DFT results

DFT (r2SCAN) run on BaAg2O4 [I4_1/a, #88], temperature: 600 K finished: lattice thermal conductivity κ_L in the a direction = 4.5 W m⁻¹ K⁻¹, lattice thermal conductivity along the b axis = 4.5 W m⁻¹ K⁻¹, κ_L,c = 5.0 W m⁻¹ K⁻¹
DFT (r2SCAN) run on SrP3 [C2/m], at 600 K finished: lattice thermal conductivity κ_L in the a direction = 1.2 W m⁻¹ K⁻¹, lattice thermal conductivity along the b axis = 1.4 W m⁻¹ K⁻¹, κ_L,c = 1.5 W m⁻¹ K⁻¹